formula; space group; case; method; remark; substitution energy [eV]
Al2InAs2Sb; Pm; Sn atom occupying an In lattice site (next to 3 As and 1 Sb), 1 in 4; SG4; doubtful; 0.7
Cs2Sr2AsBi; P4mm; Te atom occupying a Bi lattice site, 1 in 4; PBEsol; -; -0.7